{"formula": "orthorhombic arsenic pentoxide", "case": "conduction electrons", "xc": "r2SCAN with spin–orbit coupling", "S (600 K, doping 1e+18 cm⁻³) [uV/K]": -470, "S (600 K, doping 1e+19 cm⁻³) [uV/K]": -275, "S (600 K, doping 1e+20 cm⁻³) [uV/K]": -108}
{"formula": "TaNiTe5", "sg": "Cmcm", "case": "p-type transport", "xc": "r2SCAN with spin–orbit coupling", "remark": "The undoped crystal's own electrons and holes change the coefficient by 10 μV/K or more up to 10²¹ per cm³ at 300 K, up to 10²¹ at 600 K and up to 10²¹ at 900 K, and the second set's often at heavier doping and lower temperature too. Those values, of which some even have their sign reversed, hang on the overlap, and on giving electrons and holes the same relaxation time. r2SCAN can close a real gap. HSE06 gives these bands no gap", "S (600 K, doping 1e+18 cm⁻³) [uV/K]": -2, "S (600 K, doping 1e+19 cm⁻³) [uV/K]": -2, "S (600 K, doping 1e+20 cm⁻³) [uV/K]": -2, "S (600 K, doping 1e+21 cm⁻³) [uV/K]": -2}
{"formula": "silver selenate", "sg": "Fddd", "case": "conduction electrons", "xc": "HSE06 with spin–orbit coupling", "S (600 K, doping 1e+18 cm⁻³) [uV/K]": -456, "S (600 K, doping 1e+19 cm⁻³) [uV/K]": -262, "S (600 K, doping 1e+20 cm⁻³) [uV/K]": -99}
{"formula": "AlCl3", "sg": "C2/m", "case": "electrons", "xc": "r2SCAN with spin–orbit coupling", "S (600 K, doping 1e+18 cm⁻³) [uV/K]": -670, "S (600 K, doping 1e+19 cm⁻³) [uV/K]": -472, "S (600 K, doping 1e+20 cm⁻³) [uV/K]": -279, "S (600 K, doping 1e+21 cm⁻³) [uV/K]": -114}
{"formula": "Y2ZnO4", "sg": "C2/m", "case": "p-type transport", "xc": "r2SCAN with spin–orbit coupling", "S (600 K, doping 1e+18 cm⁻³) [uV/K]": 691, "S (600 K, doping 1e+19 cm⁻³) [uV/K]": 493, "S (600 K, doping 1e+20 cm⁻³) [uV/K]": 298, "S (600 K, doping 1e+21 cm⁻³) [uV/K]": 126}
{"formula": "Ru2HfSi", "sg": "Fm-3m", "case": "electrons", "xc": "HSE06 with spin–orbit coupling", "S (600 K, doping 1e+18 cm⁻³) [uV/K]": -743, "S (600 K, doping 1e+19 cm⁻³) [uV/K]": -558, "S (600 K, doping 1e+20 cm⁻³) [uV/K]": -360, "S (600 K, doping 1e+21 cm⁻³) [uV/K]": -166}
{"formula": "AgBiZrS4", "sg": "Imma", "case": "p-type transport", "xc": "HSE06 with spin–orbit coupling", "S (600 K, doping 1e+18 cm⁻³) [uV/K]": 609, "S (600 K, doping 1e+19 cm⁻³) [uV/K]": 411, "S (600 K, doping 1e+20 cm⁻³) [uV/K]": 222, "S (600 K, doping 1e+21 cm⁻³) [uV/K]": 66}
{"formula": "Sb3SeS3", "sg": "P-1", "case": "p-type transport", "xc": "r2SCAN with spin–orbit coupling", "remark": "The undoped crystal's own electrons and holes change the coefficient by 10 μV/K or more up to 10²¹ per cm³ at 300 K, up to 10²¹ at 600 K and up to 10²¹ at 900 K, and the second set's often at heavier doping and lower temperature too. Those values, of which some even have their sign reversed, hang on the overlap, and on giving electrons and holes the same relaxation time. r2SCAN can close a real gap. HSE06 gives these bands no gap", "S (600 K, doping 1e+18 cm⁻³) [uV/K]": -3, "S (600 K, doping 1e+19 cm⁻³) [uV/K]": -3, "S (600 K, doping 1e+20 cm⁻³) [uV/K]": -3, "S (600 K, doping 1e+21 cm⁻³) [uV/K]": -10}
{"formula": "C6H16N2O10Te2V2", "sg": "P-1", "case": "electrons", "xc": "r2SCAN with spin–orbit coupling", "S (600 K, doping 1e+18 cm⁻³) [uV/K]": -727, "S (600 K, doping 1e+19 cm⁻³) [uV/K]": -529, "S (600 K, doping 1e+20 cm⁻³) [uV/K]": -330, "S (600 K, doping 1e+21 cm⁻³) [uV/K]": -123}
{"formula": "lanthanum orthotellurate", "sg": "P2_12_12_1", "case": "p-type transport", "xc": "HSE06 with spin–orbit coupling", "remark": "The holes are so heavy that they may hop rather than move in bands, which the calculation assumes", "S (600 K, doping 1e+18 cm⁻³) [uV/K]": 800, "S (600 K, doping 1e+19 cm⁻³) [uV/K]": 602, "S (600 K, doping 1e+20 cm⁻³) [uV/K]": 403, "S (600 K, doping 1e+21 cm⁻³) [uV/K]": 202}
{"formula": "PbCdOCl2", "sg": "P2_1/c", "case": "conduction electrons", "xc": "HSE06 with spin–orbit coupling", "S (600 K, doping 1e+18 cm⁻³) [uV/K]": -653, "S (600 K, doping 1e+19 cm⁻³) [uV/K]": -455, "S (600 K, doping 1e+20 cm⁻³) [uV/K]": -266, "S (600 K, doping 1e+21 cm⁻³) [uV/K]": -107}
{"formula": "CaMgZnF6", "sg": "P-31c", "case": "conduction electrons", "xc": "r2SCAN with spin–orbit coupling", "S (600 K, doping 1e+18 cm⁻³) [uV/K]": -508, "S (600 K, doping 1e+19 cm⁻³) [uV/K]": -312, "S (600 K, doping 1e+20 cm⁻³) [uV/K]": -137}